Calculations on AlIn5NP5 [Cm, no. 8] with AM05 (remark: doubtful: it includes the strain energy of another functional's geometry) yield a formation energy of -0.2 eV/atom.

Calculations on Ba2O4V [I4/mmm, no. 139] (+3% biaxial strain in the (100) plane) with r²SCAN yield a lattice constant c of 13.44 Å, a density of 5.840 g/cm³, a mean distance to the nearest neighbour of 2.163 Å, a shortest distance from V to its first shell of neighbours of 1.886 Å, a longest distance from V to its first shell of neighbours of 2.077 Å and a strain normal to the (100) plane of -1.634 %.

With PBEsol, we obtain for O8Pb2Ti3 [C2/m, no. 12] a bulk modulus of 95 GPa.

With SevenNet-0 (machine-learned potential), we obtain for Au2MgSn2Sr [P-3m1, no. 164] a volume of 25 Å³/atom.

With HSE06, we obtain for V3Zn [Cmmm] (remark: without LO-TO splitting) a highest zone-center phonon frequency of 241 cm-1.

With PET-OMat-S (machine-learned potential), we obtain for CaScZn4 [Pmmm, no. 47] (remark: without LO-TO splitting) a highest zone-center phonon frequency of 220 cm-1.

Calculations on tungstenite (S2W) [P6_3/mmc, no. 194] (+3% uniaxial strain along [11-20], other dimensions held) with rev-vdW-DF2 yield a calculated smallest direct gap of 1.602 eV. Experimentally, unstrained S2W (P63/mmc) has a smallest direct gap of 1.98 eV (300 K, A exciton transition energy, exciton binding not added).

Calculations on Ag2GaInS4 [I-42m, no. 121] with PBEsol (remark: doubtful: two programs disagree under PBEsol) yield a lattice thermal conductivity along the c axis at 300 K of 1.242 W/(m K).

With PET-OMAD-S (machine-learned potential), we obtain for half-Heusler TiCoAs [F-43m] a shear modulus (Hill average) of 82.08 GPa, a Young's modulus (Hill average) of 207.4 GPa, an elastic constant C11 of 251.2 GPa, an elastic constant C12 of 93.42 GPa, an elastic constant C44 of 84.27 GPa and a Poisson's ratio (Hill average) of 0.263.

Calculations on BHg2LiSe4 [I-4, no. 82] with SOGGA11-X yield a volume of 23 Å³/atom.

With PET-MAD-S 1.6 (machine-learned potential), we obtain for GaB2P2Sb [P3m1] a shear modulus (Hill average) of 80.13 GPa, a Young's modulus (Hill average) of 192.7 GPa, an elastic constant C11 of 217.3 GPa, an elastic constant C12 of 55.66 GPa, an elastic constant C13 of 40.71 GPa and an elastic constant C33 of 264.0 GPa.

Calculations on O4Sc2Zn [R3m, no. 160] with rigid-ion Morse (force field) (remark: without LO-TO splitting) yield a highest zone-center phonon frequency of 882 cm-1.

Calculations on Al2GaInP4 [Amm2, no. 38] with optPBE-vdW yield a volume of 22 Å³/atom.

With SOGGA, we obtain for Sn2Zr [Cmcm, no. 63] a formation energy of -0.6 eV/atom.

Calculations on BiO5P [C2/c, no. 15] with r²SCAN yield a mean distance from the P site to its 4 nearest neighbours of 1.540 Å.

With r²SCAN, we obtain for MoTi3 [Immm, no. 71] a density of states within about 0.2 eV of the Fermi level of 1.195 states/eV per atom, a mean Fermi velocity of 2.804 10⁵ m/s, a Drude plasma energy (mean over directions) of 4.288 eV and a resistivity times mean free path, ρλ (mean over directions) of 9.006 10⁻¹⁶ Ω m².